Simulation summary

- rhombohedral In2Al5P3As4 (space group R3m, #160): DFT (r2SCAN) electron effective mass m* 0.34 m_e
- cubic silver tetracyanoborate (space group P-43m, #215): DFT-PBEsol electron effective mass m* 2.76 m_e
- trigonal Hg3Mg5S7Se (space group P3m1, #156): DFT (r2SCAN) electron effective mass m* 0.19 m_e
- tetragonal Mg2SnSiAs4 (space group I-4, #82), under biaxial strain of +2% in the (100) plane: DFT (r2SCAN) electron effective mass m* 0.12 m_e